With RPBE ΔSCF on r²SCAN+rVV10 geometries, we obtain for a surface Co atom (bonded to 7 Si, and to Si of the adsorbate; 0.5 Å below the adsorbate-free surface's top heavy atom) beside reacted SiH4 (split into SiH3 (on Co) and H (on Co and Si)) on Si-terminated bare CoSi<sub>2</sub>(111) surface (outermost trilayer Si-Co-Si) (at a coverage of 0.91/nm²) (remark: its lab check passed, but had no case like this; its calibration, in a metal, may not carry over; other products may be lower) a Co 2p3/2 core-level binding energy (CLBE, Fermi-level reference, aligned to one measured peak) of 778.58 eV.
Calculations on Hf solute in copper dialuminide in I4/mcm (chemical potentials bounded by the elemental phases or spontaneous vacancy formation, competing compounds not considered) with optB86b-vdW on r²SCAN geometries (remark: the same calculation in r2SCAN missed its lab check) yield a Q (V_Al mechanism, equilibrium, Cu-rich, from the most stable site) of 1.73 eV and an Al-rich equilibrium activation enthalpy of diffusion via V_Al, with its most stable site as the zero of energy of 1.97 eV.
Calculations on a C atom (in C6H18N3Ti; bonded to 3 H and N; one of 6 alike) of reacted Ti(NMe2)4 (split into C6H18N3Ti (on O and Zn) and C2H6N (on Ga)) on clean amorphous InGaZnO<sub>4</sub> surface (at a coverage of 0.86/nm²) with HSE06 ΔSCF on r²SCAN+rVV10 geometries (remark: its lab check passed, but had no case like this; one small patch, and a learned potential made the glass; other products may be lower) yield a C 1s core-level binding energy (CLBE, from the surface's pre-adsorption vacuum level, aligned to one measured peak) of 291.92 eV.
Calculations on gaseous Ga(NH2)2 (name: diamidogallium) with ωB97X-D3(BJ) yield a Ga–N distance (center to ligand) of 1.848 Å and a N–Ga–N angle of 115 °.
Calculations on O absorbed interstitially just under the (111) surface of Ir (1.7 oxygen atoms per nm², in the most stable of the sites lying 2.15 to 4.3 Å under the surface) with rev-vdW-DF2 yield a maximum host-atom displacement Δr<sub>max</sub> of 0.50 Å and a host strain energy E<sub>strain</sub> of 2.21 eV.
Calculations on an interstitial Tc atom (Tc<sub>i</sub>) in diamond cubic silicon in Fd-3m (net magnetization 1 μB (q = 0), 2 μB (q = -1)) with hybrid DFT (HSE06) (remark: such energies were too low in their lab check) yield an E<sub>em</sub> for electron capture at q = 0 (vertical, if radiative) of 0.16 eV, a vertical excitation energy from the defect level to the CBM, initial charge state -1 of 0.19 eV, a vertical emission energy for recombination of a valence band hole with the defect in charge state -1 of 0.95 eV and a vertical absorption energy for exciting a valence band electron to the defect at charge 0 of 0.98 eV.
With r²SCAN on HSE06 geometries, we obtain for a vacancy–Ti defect pair (V<sub>O</sub>–Ti<sub>Hf</sub>) in monoclinic hafnia in P2<sub>1</sub>/c (charge 0, spin 1, on the O site with 3 Hf at a mean 2.08 Å, about C1 symmetry, nucleus: Hf with 6 O at 2.03 to 2.16 Å, 4.08 Å from the atom with the most spin) (remark: hardly checked against measurements for such a metal; the isotropic part lacks core polarization) a Hf-177 isotropic HFCC of 39.3 MHz and a ¹⁷⁷Hf anisotropic hyperfine parameter b (A∥ = a + 2b) of 3.31 MHz.
Calculations on a neutral Mo vacancy (V<sub>Mo</sub>) in molybdenum in Im-3m with DFT (r2SCAN) (remark: not checked against measurements) yield a formation energy E<sub>f</sub> of 3.09 eV. Measurements on Mo (Im-3m) find a vacancy formation energy of 3.2 eV (monovacancy formation enthalpy, quenching).